Computed values

an As dangling bond (backed by one As, one Ga and one In) with O in place of the As near the interface of Al2O3 on As-terminated In0.5Ga0.5As(001), 0.9 Å into the In0.5Ga0.5As from interface 1, the upper As-terminated (001) face of In0.5Ga0.5As against Al2O3 by TASK (remark: one site in one model; one charge is only metastable; the defect moves or rebonds away from this site; its depth differs with its charge; the same calculation in HSE06 missed its lab check) -> transition level above valence band of In0.5Ga0.5As (+2/+1) -1.82 eV